- Si$_3$GeO$_8$ (R$\bar{3}$, no. 148), +3% biaxial strain in the (0001) plane: rev-vdW-DF2 effective mass of electrons 0.35 m₀